Q: What does PBEsol (partly with r2SCAN force constants) + T-matrix and Boltzmann transport give for Fe on C's site in 4H-SiC (P63mc) (4H polytype, quasi-cubic (k) C site, charge +1, 1 unpaired electron, Fe relaxed off the site, like an interstitial beside a vacancy, no free-carrier scattering, averaged over directions) (remark: the same calculation in r2SCAN missed its lab check on dopants that give free carriers; the defect's scattering is probably a little low; leaves out scattering by the defect's spin or reorientation; may not be converged in the phonon mesh; rough, as it's largely extrapolated to long waves; from a small supercell, whose images affect the defect strongly)?
A: The lattice thermal conductivity at 300 K for a defect concentration of 1 × 10²¹ cm⁻³ is 42.0 W m-1 K-1.